Computed values

Compound, Symmetry, System, Functional, Remark, Result
monoclinic HfO2, P21/c, "C on O's site next to Si on Hf's site, charge -1, spin 1/2, on the O site with 4 Hf at a mean 2.20 Å, about C1 symmetry, nucleus: O with 3 Hf at 2.06 to 2.11 Å, 2.56 Å from the atom with the most spin", PBEsol on HSE06 geometries, this charge is never the stable one, ¹⁷O Fermi contact term -27.4 MHz; ¹⁷O dipolar hyperfine coupling T (A∥ = a_iso + 2T) -14.7 MHz; ¹⁷O quadrupole coupling constant 1.22 MHz; atomic spin population (Voronoi partitioning) 0.096 electrons
rutile SnO2, -, "substitutional vanadium impurity at the Sn site, charge 0, spin 1/2, about D2h symmetry, nucleus: O with 1 V at 1.95 Å and 2 Sn at 2.10 Å, 1.95 Å from the atom with the most spin, mean of 2 alike", r2SCAN on HSE06 geometries, in a test radical the isotropic part was over 25% off the all-electron value, ¹⁷O Fermi contact term 5.16 MHz; ¹⁷O dipolar hyperfine coupling T (A∥ = a_iso + 2T) 1.11 MHz
anatase TiO2, -, "Mn_{Ti}, charge +1, spin 2, about Cs symmetry, nucleus: O with 1 Mn at 1.90 Å and 2 Ti at 1.94 to 1.99 Å, 1.9 Å from the atom with the most spin", DD-PBE0 on HSE06 geometries, "a lower, rearranged state exists; a state with opposed spins is lower; the ground state is unsure", ¹⁷O Fermi contact term -0.11 MHz; ¹⁷O dipolar hyperfine coupling T (A∥ = a_iso + 2T) -2.62 MHz; ¹⁷O quadrupole coupling constant 2.88 MHz; atomic spin population (Voronoi partitioning) 0.027 electrons
HfZrO4, Pc, "Sr on Hf's site next to Sr on Hf's site, polar orthorhombic phase, Hf and Zr in alternate (001) planes, charge -1, spin 1/2, about C1 symmetry, nucleus: O with 1 O at 2.06 Å, 1 Hf at 2.11 Å, 1 Zr at 2.11 Å and 1 Sr at 2.28 Å, with the most spin", HSE06, this charge is never the stable one, ¹⁷O Fermi contact term -62.8 MHz; ¹⁷O dipolar hyperfine coupling T (A∥ = a_iso + 2T) -94.9 MHz; ¹⁷O quadrupole coupling constant -9.46 MHz; asymmetry parameter of the electric-field-gradient (EFG) tensor 0.38; atomic spin population (Voronoi partitioning) 0.583 electrons; integrated s spin density inside the atomic PAW sphere 0.012 electrons
hafnon (HfSiO4), -, "Al_{Si}-Ti_{Hf}, charge +2, spin 3/2, about C1 symmetry, nucleus: O with 1 Si at 1.63 Å, 1 Hf at 2.27 Å and 1 Ti at 2.30 Å, 4.04 Å from the atom with the most spin", DD-PBE0 on HSE06 geometries, -, ¹⁷O Fermi contact term -25.0 MHz; ¹⁷O dipolar hyperfine coupling T (A∥ = a_iso + 2T) -17.8 MHz; ¹⁷O quadrupole coupling constant 4.34 MHz; atomic spin population (Voronoi partitioning) 0.342 electrons
α-quartz SiO2, P3221, "Ir on Si's site, charge -2, spin 1/2, about C1 symmetry, nucleus: O with 1 Si at 1.58 Å and 1 Ir at 2.03 Å, 2.03 Å from the atom with the most spin", DD-PBE0 on HSE06 geometries, -, ¹⁷O Fermi contact term -1.17 MHz; ¹⁷O dipolar hyperfine coupling T (A∥ = a_iso + 2T) -3.15 MHz; atomic spin population (Voronoi partitioning) 0.020 electrons
m-ZrO2, -, "F_{O}-Y_{Zr}, charge -1, spin 1/2, on the O site with 3 Zr at a mean 2.09 Å, about C1 symmetry, nucleus: O with 4 Zr at 2.14 to 2.30 Å, 2.14 Å from the atom with the most spin", PBEsol on HSE06 geometries, -, ¹⁷O Fermi contact term 1.39 MHz; ¹⁷O dipolar hyperfine coupling T (A∥ = a_iso + 2T) -5.51 MHz; ¹⁷O quadrupole coupling constant 0.32 MHz; atomic spin population (Voronoi partitioning) 0.066 electrons
α-Al2O3, "R-3c, #167", "Hf_{Al}-H_{i}, charge -1, spin 1/2, about C1 symmetry, nucleus: O with 3 Al at 1.81 to 1.91 Å and 1 Hf at 2.09 Å, 2.09 Å from the atom with the most spin", DD-PBE0 on HSE06 geometries, -, ¹⁷O Fermi contact term 1.71 MHz; ¹⁷O dipolar hyperfine coupling T (A∥ = a_iso + 2T) -5.39 MHz; atomic spin population (Voronoi partitioning) 0.060 electrons
cubic Y2O3, Ia-3, "Sc on Y's site, charge +1, spin 1/2, on the Y site with 6 O at a mean 2.28 Å, about C1 symmetry, nucleus: O with 4 Y at 2.23 to 2.34 Å, 3.06 Å from the atom with the most spin", DD-PBE0 on HSE06 geometries, -, ¹⁷O Fermi contact term -2.04 MHz; ¹⁷O dipolar hyperfine coupling T (A∥ = a_iso + 2T) -3.40 MHz; ¹⁷O quadrupole coupling constant 0.76 MHz; atomic spin population (Voronoi partitioning) 0.017 electrons
rock-salt MgO, -, "Mn_{Mg}, charge 0, spin 5/2, about Oh symmetry, nucleus: O with 5 Mg at 2.06 to 2.11 Å and 1 Mn at 2.16 Å, 2.16 Å from the atom with the most spin, mean of 6 alike", DD-PBE0 on HSE06 geometries, -, ¹⁷O Fermi contact term -8.13 MHz; ¹⁷O dipolar hyperfine coupling T (A∥ = a_iso + 2T) -1.16 MHz; ¹⁷O quadrupole coupling constant -0.25 MHz; atomic spin population (Voronoi partitioning) 0.059 electrons
rutile GeO2, P42/mnm, "Os on Ge's site, charge +1, spin 3/2, about D2h symmetry, nucleus: O with 3 Ge at 1.88 to 1.91 Å, 3.45 Å from the atom with the most spin, mean of 4 alike", r2SCAN on HSE06 geometries, the ground state is unsure; in a test radical the isotropic part was over 25% off the all-electron value, ¹⁷O Fermi contact term -3.28 MHz; ¹⁷O dipolar hyperfine coupling T (A∥ = a_iso + 2T) -0.57 MHz
beta-Ga2O3, "C2/m, #12", "Fe_{Ga}-Zn_{Ga}, charge 0, spin 2, on the Ga site with 4 O at a mean 1.84 Å and the Ga site with 6 O at a mean 2.00 Å, about C1 symmetry, nucleus: O with 2 Ga at 1.85 to 1.94 Å and 1 Fe at 1.96 Å, 1.96 Å from the atom with the most spin", r2SCAN on HSE06 geometries, in a test radical the isotropic part was over 25% off the all-electron value, ¹⁷O Fermi contact term -20.8 MHz; ¹⁷O dipolar hyperfine coupling T (A∥ = a_iso + 2T) -3.02 MHz
monoclinic ZnGaInO4, "P2/m, #10", "Li_{Zn}-Li_{Zn}, Ga and Zn ordered in rows, charge -1, spin 1/2, about Cs symmetry, nucleus: O with 1 Li at 1.95 Å and 3 In at 2.12 to 2.14 Å, 2.87 Å from the atom with the most spin, mean of 2 alike", DD-PBE0 on HSE06 geometries, -, ¹⁷O Fermi contact term -4.54 MHz; ¹⁷O dipolar hyperfine coupling T (A∥ = a_iso + 2T) -4.00 MHz; ¹⁷O quadrupole coupling constant 2.84 MHz; atomic spin population (Voronoi partitioning) 0.021 electrons
tetragonal TiSrO3, -, "Zn_{Ti}, charge -1, spin 1/2, about C1 symmetry, nucleus: O with 2 Ti at 1.89 to 2.08 Å and 3 Sr at 2.70 to 2.79 Å, 5.1 Å from the atom with the most spin", r2SCAN on HSE06 geometries, this charge is never the stable one; some of the distortion may be the host's own; in a test radical the isotropic part was over 25% off the all-electron value, ¹⁷O Fermi contact term -8.74 MHz; ¹⁷O dipolar hyperfine coupling T (A∥ = a_iso + 2T) -8.14 MHz
A-La2O3, -, "Cr_{La}, charge -1, spin 2, about C1 symmetry, nucleus: O with 1 Cr at 2.00 Å and 3 La at 2.34 to 2.49 Å, 2.0 Å from the atom with the most spin, mean of 2 alike", DD-PBE0 on HSE06 geometries, -, ¹⁷O Fermi contact term 1.22 MHz; ¹⁷O dipolar hyperfine coupling T (A∥ = a_iso + 2T) 1.19 MHz; ¹⁷O quadrupole coupling constant -1.46 MHz; atomic spin population (Voronoi partitioning) 0.048 electrons